{"compound": "SrMo₀.₅Co₀.₅O₃", "space_group": "Pm3̄m", "system": "substitutionally disordered alloy", "method": "r2SCAN+U", "average sphere-integrated spin moment magnitude per Co atom [Bohr magnetons]": 2.37, "average sphere-integrated spin moment magnitude per Mo atom [Bohr magnetons]": 0.19}
{"compound": "Zr(Zn₀.₂₅V₀.₇₅)₂", "space_group": "Fd3̄m", "system": "substitutionally disordered alloy", "method": "DFT (r2SCAN)", "average sphere-integrated spin moment magnitude per Zr atom [Bohr magnetons]": 0.15, "average sphere-integrated spin moment magnitude per V atom [Bohr magnetons]": 1.06}
{"compound": "Mn0.733Ga0.267Ni", "space_group": "Pm-3m", "system": "random alloy", "method": "DFT (r2SCAN)", "remark": "The cell didn't keep the structure that is given, since it was strained by 5%, so its values are those of a distorted form", "average sphere-integrated spin moment magnitude per Mn atom [Bohr magnetons]": 3.73, "average sphere-integrated spin moment magnitude per Ni atom [Bohr magnetons]": 0.78}
{"compound": "GdAl0.5Sc0.5O3", "space_group": "Pnma", "system": "random alloy", "method": "DFT (r2SCAN)", "average sphere-integrated spin moment magnitude per Gd atom [Bohr magnetons]": 6.85}
{"compound": "Ti₀.₂₅Fe₀.₇₅B", "space_group": "Pnma", "system": "substitutionally disordered alloy", "method": "DFT (r2SCAN)", "average sphere-integrated spin moment magnitude per Fe atom [Bohr magnetons]": 2.12}
{"compound": "Ca0.9Sr0.1Ni4O8", "space_group": "R-3m", "system": "random alloy", "method": "r2SCAN+U", "average sphere-integrated spin moment magnitude per Ni atom [Bohr magnetons]": 0.43}
{"compound": "NiMn₀.₅Rh₀.₅F₆", "space_group": "R3̄", "system": "substitutionally disordered alloy", "method": "r2SCAN+U", "average sphere-integrated spin moment magnitude per Ni atom [Bohr magnetons]": 1.75, "average sphere-integrated spin moment magnitude per Mn atom [Bohr magnetons]": 2.57, "average sphere-integrated spin moment magnitude per Rh atom [Bohr magnetons]": 0.59, "average sphere-integrated spin moment magnitude per F atom [Bohr magnetons]": 0.05}
{"compound": "Gd₃Nb₀.₇Sb₀.₃O₇", "space_group": "Cmcm", "system": "substitutionally disordered alloy", "method": "DFT (r2SCAN)", "remark": "The cell didn't keep the structure that is given, since the atoms of one kind of site moved 0.22 Å together, so its values are those of a distorted form", "average sphere-integrated spin moment magnitude per Gd atom [Bohr magnetons]": 6.85}
{"compound": "LaTi₀.₇₅Ga₀.₂₅O₃", "space_group": "Pnma", "system": "substitutionally disordered alloy", "method": "r2SCAN+U", "average sphere-integrated spin moment magnitude per Ti atom [Bohr magnetons]": 0.65}
{"compound": "LaTi₀.₅Y₀.₅O₃", "space_group": "Pnma", "system": "substitutionally disordered alloy", "method": "r2SCAN+U", "average sphere-integrated spin moment magnitude per Ti atom [Bohr magnetons]": 0.67}
{"compound": "ZnCrFeO₄", "space_group": "Fd3̄m", "system": "substitutionally disordered alloy", "method": "r2SCAN+U", "average sphere-integrated spin moment magnitude per Cr atom [Bohr magnetons]": 2.45, "average sphere-integrated spin moment magnitude per Fe atom [Bohr magnetons]": 4.01, "average sphere-integrated spin moment magnitude per O atom [Bohr magnetons]": 0.10}
{"compound": "Ni0.25Fe0.75MoO4", "space_group": "P2/c", "system": "random alloy", "method": "r2SCAN+U", "average sphere-integrated spin moment magnitude per Fe atom [Bohr magnetons]": 3.40, "average sphere-integrated spin moment magnitude per Ni atom [Bohr magnetons]": 1.70}
{"compound": "Ca₀.₇Sr₀.₃Ni₄O₈", "space_group": "R3̄m", "system": "substitutionally disordered alloy", "method": "r2SCAN+U", "average sphere-integrated spin moment magnitude per Ni atom [Bohr magnetons]": 0.43}
{"compound": "ZrV₀.₅Mn₀.₅P", "space_group": "Pnma", "system": "substitutionally disordered alloy", "method": "DFT (r2SCAN)", "average sphere-integrated spin moment magnitude per Zr atom [Bohr magnetons]": 0.07, "average sphere-integrated spin moment magnitude per Mn atom [Bohr magnetons]": 2.85, "average sphere-integrated spin moment magnitude per V atom [Bohr magnetons]": 0.32}
{"compound": "FeSn0.5Zr1.5", "space_group": "I4/mcm", "system": "random alloy", "method": "DFT (r2SCAN)", "remark": "The cell didn't keep the structure that is given, since it was strained by 8%, so its values are those of a distorted form", "average sphere-integrated spin moment magnitude per Fe atom [Bohr magnetons]": 2.41, "average sphere-integrated spin moment magnitude per Zr atom [Bohr magnetons]": 0.07}
{"compound": "Lu₂Ru₀.₂₅Ti₁.₇₅O₇", "space_group": "Fd3̄m", "system": "substitutionally disordered alloy", "method": "DFT (r2SCAN)", "remark": "The cell didn't keep the structure that is given, since the atoms of one kind of site moved 0.18 Å together, so its values are those of a distorted form", "average sphere-integrated spin moment magnitude per Ru atom [Bohr magnetons]": 1.20}
{"compound": "Gd₀.₃₇₅Y₀.₆₂₅VO₃", "space_group": "Pnma", "system": "substitutionally disordered alloy", "method": "r2SCAN+U", "average sphere-integrated spin moment magnitude per Gd atom [Bohr magnetons]": 6.83, "average sphere-integrated spin moment magnitude per V atom [Bohr magnetons]": 1.52}
{"compound": "Hf0.938Mo0.062O2", "space_group": "P21/c", "system": "random alloy", "method": "DFT (r2SCAN)", "average sphere-integrated spin moment magnitude per Mo atom [Bohr magnetons]": 1.08}
{"compound": "V0.625Ge0.375O2", "space_group": "P42/mnm", "system": "random alloy", "method": "r2SCAN+U", "average sphere-integrated spin moment magnitude per V atom [Bohr magnetons]": 0.83}
{"compound": "YV0.125Al0.875O3", "space_group": "Pnma", "system": "random alloy", "method": "r2SCAN+U", "average sphere-integrated spin moment magnitude per V atom [Bohr magnetons]": 1.48}
{"compound": "Co₂MnGe₀.₂₅Sn₀.₇₅", "space_group": "Fm3̄m", "system": "substitutionally disordered alloy", "method": "DFT (r2SCAN)", "average sphere-integrated spin moment magnitude per Co atom [Bohr magnetons]": 1.05, "average sphere-integrated spin moment magnitude per Mn atom [Bohr magnetons]": 3.33, "average sphere-integrated spin moment magnitude per Sn atom [Bohr magnetons]": 0.05}
{"compound": "GdTi₀.₂₅Al₀.₇₅O₃", "space_group": "Pnma", "system": "substitutionally disordered alloy", "method": "r2SCAN+U", "average sphere-integrated spin moment magnitude per Gd atom [Bohr magnetons]": 6.85, "average sphere-integrated spin moment magnitude per Ti atom [Bohr magnetons]": 0.64}
{"compound": "YCr₀.₂₅Mn₀.₇₅O₃", "space_group": "Pnma", "system": "substitutionally disordered alloy", "method": "r2SCAN+U", "average sphere-integrated spin moment magnitude per Cr atom [Bohr magnetons]": 2.42, "average sphere-integrated spin moment magnitude per Mn atom [Bohr magnetons]": 3.35}
{"compound": "Ni₀.₇₅Fe₀.₂₅WO₄", "space_group": "P2/c", "system": "substitutionally disordered alloy", "method": "r2SCAN+U", "average sphere-integrated spin moment magnitude per Fe atom [Bohr magnetons]": 3.42, "average sphere-integrated spin moment magnitude per Ni atom [Bohr magnetons]": 1.71}
{"compound": "Ni₀.₄₉₂Pd₀.₅₀₈", "space_group": "Fm3̄m", "system": "substitutionally disordered alloy", "method": "DFT (r2SCAN)", "average sphere-integrated spin moment magnitude per Pd atom [Bohr magnetons]": 0.26, "average sphere-integrated spin moment magnitude per Ni atom [Bohr magnetons]": 1.00}
{"compound": "ZrHfVSi (75% Zr)", "space_group": "P4/nmm", "system": "substitutionally disordered alloy", "method": "DFT (r2SCAN)", "average sphere-integrated spin moment magnitude per V atom [Bohr magnetons]": 0.30}
{"compound": "CuB₀.₅Fe₀.₅S₂", "space_group": "I4̄2d", "system": "substitutionally disordered alloy", "method": "DFT (r2SCAN)", "average sphere-integrated spin moment magnitude per Fe atom [Bohr magnetons]": 3.29}
{"compound": "LuV0.75Co0.25O3", "space_group": "Pnma", "system": "random alloy", "method": "r2SCAN+U", "average sphere-integrated spin moment magnitude per V atom [Bohr magnetons]": 1.28, "average sphere-integrated spin moment magnitude per Co atom [Bohr magnetons]": 2.15}
{"compound": "Cr₀.₅Mn₀.₅B₄", "space_group": "Pnnm", "system": "substitutionally disordered alloy", "method": "DFT (r2SCAN)", "average sphere-integrated spin moment magnitude per Cr atom [Bohr magnetons]": 0.26, "average sphere-integrated spin moment magnitude per Mn atom [Bohr magnetons]": 0.64}
{"compound": "GdV₀.₂₅Fe₀.₇₅O₃", "space_group": "Pnma", "system": "substitutionally disordered alloy", "method": "r2SCAN+U", "average sphere-integrated spin moment magnitude per Gd atom [Bohr magnetons]": 6.85, "average sphere-integrated spin moment magnitude per Fe atom [Bohr magnetons]": 3.93, "average sphere-integrated spin moment magnitude per V atom [Bohr magnetons]": 1.43}
{"compound": "Gd0.875Y0.125VO3", "space_group": "Pnma", "system": "random alloy", "method": "r2SCAN+U", "average sphere-integrated spin moment magnitude per Gd atom [Bohr magnetons]": 6.84, "average sphere-integrated spin moment magnitude per V atom [Bohr magnetons]": 1.52}
{"compound": "(Cr₀.₂₅Nb₀.₇₅)₂GaC", "space_group": "P6₃/mmc", "system": "substitutionally disordered alloy", "method": "DFT (r2SCAN)", "average sphere-integrated spin moment magnitude per Cr atom [Bohr magnetons]": 1.97}